DFT results

crystal  space group  case  theory  result
Sn2Ir  Fm-3m, cubic  +1.6% biaxial strain in the (001) plane  HLE17  density of states within about 0.2 eV of the Fermi level 0.411 states/eV per atom; mean Fermi velocity 7.866 10⁵ m/s
AlNi2AgTe4  I-42m, tetragonal  on the lattice of AgZn2AlTe4  HSE  density of states within about 0.2 eV of the Fermi level 0.525 states/eV per atom
Al4Ag2PtIr  P4mm, tetragonal  -1.5% uniaxial strain along [100]  GGA-PBEsol  density of states within about 0.2 eV of the Fermi level 0.289 states/eV per atom; energy relative to the unstrained cell 1.513 meV/atom; uniaxial stress, positive in tension -2.248 GPa
GaNiAgSc  P-3m1, trigonal  -  revTPSS  density of states within about 0.2 eV of the Fermi level 0.526 states/eV per atom
TaCuSi  P63/mmc  on the lattice of HfCuSi  HSE12s  density of states within about 0.2 eV of the Fermi level 0.341 states/eV per atom
TiTa2Si2C5  P3m1, trigonal  -  GGA-PBEsol  density of states within about 0.2 eV of the Fermi level 0.356 states/eV per atom
Sc5Ag4Li  P4/mmm  -  r²SCAN  density of states within about 0.2 eV of the Fermi level 0.825 states/eV per atom; shear modulus (Hill average) 27.66 GPa; Young's modulus (Hill average) 73.06 GPa; elastic constant C11 92.82 GPa; elastic constant C12 61.03 GPa; elastic constant C13 55.92 GPa
β-Ni4Mo  -  +0.75% uniaxial strain along [110]  SCAN+rVV10  density of states within about 0.2 eV of the Fermi level 0.965 states/eV per atom